r²SCAN predicts that Ta$_3$B$_4$ (Immm) has an EPC constant λ of 0.366 and an electronic mean free path at T = 300 K of 11.72 nm. r²SCAN predicts that HfTaNbC$_3$ (P3m1) (under biaxial strain of -1.2% in the (11-20) plane) has an EPC constant λ of 0.625 and an electronic mean free path at T = 300 K of 5.427 nm. PBEsol predicts that Ba$_2$ZrNbO$_6$ (Fm-3m) (pressure: 2 GPa) has an EPC constant λ of 0.178 and an electronic mean free path at T = 300 K of 16.00 nm. r²SCAN predicts that RuCu$_2$ (Immm) has an EPC constant λ of 0.466 and an electronic mean free path at T = 300 K of 5.043 nm. r²SCAN predicts that Zr$_2$Al$_3$ (Fdd2) has an EPC constant λ of 0.319 and an electronic mean free path at T = 300 K of 6.048 nm. r²SCAN predicts that NbWCN (Pmn2$_1$) (remark: doubtful) has an EPC constant λ of 0.112 and an electronic mean free path at T = 300 K of 23.36 nm. PBEsol predicts that LiPdAl$_2$ (Fm-3m) has an EPC constant λ of 0.271 and an electronic mean free path at T = 300 K of 19.56 nm. r²SCAN predicts that Ti2TaGe2Si4 (C222) has an EPC constant λ of 0.263 and an electronic mean free path at T = 300 K of 13.57 nm. r²SCAN gives Ag$_3$Zn$_5$ (Cmmm) an EPC constant λ of 0.423 and an electronic mean free path at T = 300 K of 15.91 nm. r²SCAN predicts that Ti2O (Cmcm) has an EPC constant λ of 0.258 and an electronic mean free path at T = 300 K of 6.795 nm. r²SCAN predicts that TiMoCN (Pmm2) has an EPC constant λ of 0.667 and an electronic mean free path at T = 300 K of 2.495 nm. r²SCAN gives Ba$_2$NiSi$_3$ (Pmm2) an EPC constant λ of 0.545 and an electronic mean free path at T = 300 K of 3.726 nm. r²SCAN gives bcc Ta (shear strain of +2.25% between the [110] and [001] directions) an EPC constant λ of 1.033 and an electronic mean free path at T = 300 K of 3.320 nm. Experiment gives unstrained Ta (Im-3m) an electron–phonon coupling constant of 0.65 (empirical value). r²SCAN gives Rh$_3$In$_4$ (Cmmm) an EPC constant λ of 0.317 and an electronic mean free path at T = 300 K of 11.83 nm. r²SCAN predicts that La$_2$CuAu (Amm2) (remark: doubtful) has an EPC constant λ of 0.423. r²SCAN gives AgAl$_7$ (C2/m) an EPC constant λ of 0.425 and an electronic mean free path at T = 300 K of 14.10 nm.